formula; symmetry; system; theory; volume [Å³ per atom]
C6H10S2; P2_1/c, #14; (001) in-plane biaxial strain of +1.5%; rVV10; 11
Sc5SeO4; R-3m, #166; -; r2SCAN; 13
NbW4Co5; P4/mmm, #123; -; r2SCAN; 13
SrCaPt4Sb4; P4mm, #99; -; OFR2; 23